Tl(NO3)3 (R-3c)
functional: HSE06 hybrid DFT
net magnetic moment: 0.00 μB/atom

NdYSc2O6 (Pmc21)
functional: r2SCAN meta-GGA
density: 5.52 g/cm³
energy above competing phases: 10 meV/atom

Bi2SiSe5 (Cmc21)
functional: r2SCAN+rVV10
volume: 30.0 Å³/atom

VOF (P2/m)
functional: r2SCAN+U
largest atomic moment: 1.51 μB
magnetisation: 0.00 T
lead of parallel spins over the best other order: -63 meV per magnetic atom

Cr3Ni3Pd (P63/mmc)
functional: r2SCAN meta-GGA
largest atomic moment: 3.16 μB
magnetisation: 0.66 T
size of the spin polarisation at Fermi level: 15 %
lead of parallel spins over the best other order: -105 meV per magnetic atom

NdNiO2 (P4/mmm)
functional: DFT (PBEsol)
density: 8.00 g/cm³
energy above competing phases: 169 meV/atom
states at Fermi level: 0.22 per eV per atom

Zn4InP5 (P-1)
functional: r2SCAN+rVV10
density: 4.49 g/cm³
energy above competing phases: 42 meV/atom
cohesive energy: 2.96 eV/atom

NaNiMn12Fe3W6O36 (P1)
functional: r2SCAN+U
volume: 11.9 Å³/atom

BaSr2Tc3O9 (P63/mmc)
functional: HSE06 hybrid DFT
calculated band gap: 2.75 eV

P2O3F4 (C2/c)
functional: r2SCAN meta-GGA
density: 2.28 g/cm³
cohesive energy: 4.60 eV/atom

La5Al12 (C2/m)
functional: r2SCAN meta-GGA
net magnetic moment: 0.00 μB/atom

Mn2Ti6N9 (P-31m)
functional: r2SCAN meta-GGA
volume: 10.2 Å³/atom

V6SiB (Pmc21)
functional: r2SCAN meta-GGA
formation energy: -0.35 eV/atom

InNbS2 (P-6m2)
functional: PBEsol+DMFT at 600 K with a fixed double counting
magnetic ions' share of the states at the poorer edge of the gap by DMFT, taken as 0 if there is no gap or a wide band sets it: 0.00 %

LiFe3Ni3SiP3 (P-6m2)
functional: r2SCAN meta-GGA
density: 6.09 g/cm³
energy above competing phases: 90 meV/atom
cohesive energy: 4.46 eV/atom
states at Fermi level: 0.38 per eV per atom

V9In2Bi (P-3c1), (10-11) surface
functional: r2SCAN meta-GGA
surface energy: 1.74 J/m2

Mg5B4 (P-3m1)
functional: r2SCAN meta-GGA
net magnetic moment: 0.00 μB/atom

Y2Br3 (C2/m)
functional: diffusion Monte Carlo on cohesion (with LDA's fixed nodes, against r2SCAN+rVV10)
correction by diffusion Monte Carlo to the cohesive energy: -0.07 eV per atom

BaCo2SnN2 (P1)
functional: r2SCAN meta-GGA
volume: 18.4 Å³/atom

MnRu4AlB2 (R-3m)
functional: r2SCAN meta-GGA
shear modulus: 107 GPa
Young's modulus: 280 GPa

CuHfSnO5 (P21)
functional: r2SCAN+rVV10
density: 7.81 g/cm³
energy above competing phases: 77 meV/atom
cohesive energy: 5.87 eV/atom

Rb2LaF5 (Pnma)
functional: PBE0
volume: 19.8 Å³/atom

ScVMoO7 (Pnma)
functional: r2SCAN+rVV10
volume: 16.1 Å³/atom

Nb4V3Mn11 (P4/mmm), (110) surface plane
functional: r2SCAN meta-GGA
work function: 4.30 eV